Calculated properties

r²SCAN+rVV10 predicts that Mo(CO)6 adsorbed on a full inhibitor layer of butyltrihydroxysilane (bound by Si(nBu)(OH)3 + H* → SiC4H11O2* + H2O; 2.8 per nm²), less one molecule per cell, on amorphous SiO2 film surface with an areal OH density of 4.1/nm² (1.45 nm² supercell) (remark: one patch of a glass that a learned potential made; the slab has a lower form) has a shortest distance from the molecule's O to an inhibitor's H of 2.10 Å, a height of the precursor's Mo above the undisturbed layer's top heavy atom of -1.0 Å and a net Bader charge of the adsorbed molecule of -0.02 e.
DFT-r2SCAN predicts that Ge (Fd-3m) with Te on 1.85% of the Ge sites (8.1×10²⁰ cm⁻³) (periodic array of neutral dopants, at the undoped r2SCAN lattice, no spin-orbit coupling, conduction band edge taken at L) (remark: not checked against measurements; the sampled k-points may miss some valleys) has a Fermi level above the conduction band edge (undoped host with as many electrons in jellium) of 0.553 eV.
ωB97M-V/C-PCM//B3LYP-D4 gives the aqueous cleavage of the Si-O bond of Si(OSiH3)F2-OSiH3 (a cluster model of SiO2) by H2SO4 (3 further explicit waters, etchant at 1 mol/L, its parts already together, associative path) (remark: this method missed its lab check; in ωB97M-V/SMD it lies below a neighboring minimum, so is no barrier from that side) a Gibbs energy of the second transition state relative to the separated reactants (H transfer, 25 °C) of 72.9 kJ/mol and a Gibbs energy of the third transition state relative to the separated reactants (Si-O breaks and H transfer, 25 °C) of 67.0 kJ/mol.
ωB97M-V/SMD//B3LYP-D4 predicts that the fifth transition state in the aqueous cleavage of the Si-N bond of Si(NH2)3-NHSi(OH)3 (a cluster model of silicon nitride) by OH⁻ (3 further explicit waters, etchant at 1 mol/L, associative path; at this point: Si-N breaks) has a Si-N Wiberg bond order (bond to the leaving group) of 0.17, an intrinsic atomic orbital charge on the central Si of 1.72 e and an intrinsic atomic orbital charge on the leaving N of -1.01 e.
r²SCAN+rVV10 gives the reaction CH3* + H* → CH4(g) (recombinative desorption) at neighbouring atoms of two dimers in one row (Ge-CH3 and Ge-H) on Si(001)-(2×1):H surface, apart from the reacting sites (2.36 nm² surface cell) a C-H distance at the transition state (a bond that the reaction forms) of 1.42 Å, a Ge-C distance at the transition state (a bond that the reaction breaks) of 2.24 Å, a Ge-H distance at the transition state (a bond that the reaction breaks) of 1.92 Å and a lower bound on the transition state's imaginary frequency of 1266 cm-1.
ωB97X-D3(BJ) predicts that gaseous ReF5⁻ (quartet, anion of: rhenium pentafluoride) has a shortest Re-F distance (center to ligand) of 1.912 Å, a longest Re-F distance (center to ligand) of 1.943 Å, a smallest F-Re-F angle of 85 degrees and a largest F-Re-F angle of 175 degrees.
r²SCAN+rVV10 gives the etch step (*Si)Ge(OH)3 + HF(g) + H2O(g) → *SiH + GeF(OH)3(g) + H2O(g) (HF breaking the last Ge-Si back bond, with H2O as the proton's relay) on Si(111) with every top Si atom bearing a single H (1.15 nm² surface cell) a length of the new Si-H bond in the product of 1.50 Å.
optB86b-vdW on r²SCAN geometries gives Ru(Mo) in tetragonal Mo2N (No. 141) (chemical potentials bounded by the elemental phases or spontaneous vacancy formation, competing compounds not considered) (remark: not checked against measurements; the host's order may not be its lowest; the perfect host can distort, which makes this less sure; may not be converged with the cell's size) a solution energy (Mo-rich, Ru from bulk Ru) of 0.38 eV and a solution energy (N-rich, Ru from bulk Ru) of 0.13 eV.
HSE06-D3//r²SCAN+rVV10 gives aniline adsorbed on bare bixbyite In2O3(111) (adsorbed as the whole molecule, 0.56 per square nanometre) an adsorption energy (negative if bound) of -1.81 eV.
transition-state theory on r²SCAN+rVV10 gives the reaction [C5H4N]* + Mo(PhEt)2 → [C5H4N]Mo(PhEt)* + PhEt (Mo(PhEt)2 = bis(ethylbenzene)molybdenum) at a full inhibitor layer of pyridine (bound by pyridine → C5H4N* + ½ H2; 4.7 per nm²), less one molecule per cell, on clean W(110) (1.48 nm² supercell, gas pressure 10 Pa) (remark: not checked against measurements; a spectator ligand has slipped on or left its metal; a structure isn't fully relaxed; from a constrained structure, not a true saddle; the top may be a constrained point on the way into the layer; with estimated vibrations) a log10 of the net rate per site in s⁻¹, ignoring competing reactions (150 °C) of -16.3, a log10 of the net rate per site in s⁻¹, ignoring competing reactions (250 °C) of -13.0 and a log10 of the net rate per site in s⁻¹, ignoring competing reactions (350 °C) of -11.4.
DFT-HSE06 gives tetragonal (P42/nmc) Hf0.5Zr0.5O2 with uncompensated vacancies on 4.69% of the O sites (stress-free, one quasi-random Hf16Zr16O61 cell) (remark: not checked against measurements) a mean optical permittivity of 5.20.
rev-vdW-DF2//r²SCAN+rVV10 gives (dimethylamino)trimethylsilane adsorbed on amorphous InGaZnO4 film surface with an areal OH density of 6.9/nm² (1.16 nm² supercell) (remark: not checked against measurements; one patch of a glass that a learned potential made; the slab has a lower form) a molecular adsorption energy (negative if bound) of -0.89 eV.
rev-vdW-DF2//r²SCAN+rVV10 gives HfCl4 adsorbed on a full inhibitor layer of benzotriazole (bound by benzotriazole + NH2* → C6H4N3* + NH3; 3.4 per nm²), less one molecule per cell, on amorphous Si3N4 with 4.3 NH2 and 4.3 NH per nm² (1.16 nm² cell) (remark: not checked against measurements; one patch of a glass that a learned potential made; the slab has a lower form) a molecular adsorption energy (negative if bound) of -1.07 eV.
r²SCAN+rVV10 predicts that one Rh adatom on O/Mo(110) (θ_O = 0.5 ML, 2×1 order, O in threefold hollows) (reactive adsorption included) (remark: this method missed its lab check; it reacts with the surface, and a lower structure may well be missing) has a binding energy against the free atom (positive if bound) of 4.77 eV.
HSE06 on r²SCAN geometries gives an In atom (bonded to 6 O; 2.62 Å from the defect) at interstitial H (charge -1; as a hydroxyl; nearest metals Zn at 2.2 Å, In at 2.4 Å, In at 2.6 Å, Ga at 2.7 Å and Zn at 3.2 Å) in amorphous In-Ga-Zn oxide (In:Ga:Zn = 4:1:1) (remark: such values missed their lab check, which had only other elements; a learned potential made the glass; the structure isn't a minimum in HSE06; metals trap two of the electrons, and in HSE06 such forms are almost never as stable as charge +1; includes a lasting rearrangement of the glass) a quadrupole coupling C_Q of ¹¹⁵In of -169 MHz.
LDA on r²SCAN+rVV10 geometries predicts that the 180° domain boundary on (21-30) in wurtzite GaN (array of kinks spaced 2.5 cells apart on an IDB*, wall moves as the kinks move, -3% equibiaxial strain in the (0001) plane) (remark: not checked against measurements) has a wall energy of 473.8 mJ/m² and a barrier for the whole wall to move one step of 278.0 mJ/m².